short-circuited Rh(111)/Hf0.5Zr0.5O2(111)/Rh(111) capacitor with the film in the ferroelectric Pca2_1 phase, 6 cation planes thick, ordered alloy, fcc Rh strained to fit the film, abrupt single-domain model, polarization counted from cubic fluorite, with 1/2 F added for each outermost cation at its top interface, polarized toward the top interface, at the interface that the polarization points away from | r2SCAN+rVV10 (remark: not checked against measurements; the film became distorted at an interface) | N_contacts/A for Hf(film)–Rh(electrode) 15.5 per nm² | minimum Hf(film)–Rh(electrode) interatomic distance d_min 2.95 Å | average Hf–Rh contact length (Hf in the film, Rh in the electrode) 3.40 Å
W(CH3)5(NH2) + NH3 → W(CH3)4(NH2)2 + CH4 (gas-phase protonolysis) | ωB97M-V//ωB97X-D3(BJ) (remark: this method missed its lab check on transition metals' reaction enthalpies) | ΔH_rxn at 298 K -98.3 kJ/mol | molar Gibbs energy change on reaction at 100 °C and a pressure of 1 bar -89.4 kJ/mol | molar Gibbs energy change on reaction at 200 °C and a pressure of 1 bar -86.8 kJ/mol | molar Gibbs energy change on reaction at 300 °C and a pressure of 1 bar -84.0 kJ/mol | molar Gibbs energy change on reaction at 400 °C and a pressure of 1 bar -81.3 kJ/mol